Simulation summary

Within PET-OMat-S (machine-learned potential), a substitutional bromine impurity at the selenium site (site 2 of 2) in CdZn4S3Se2 in Cm, #8 (1 out of 6) is found to have an energy of substitution of 0.72 eV.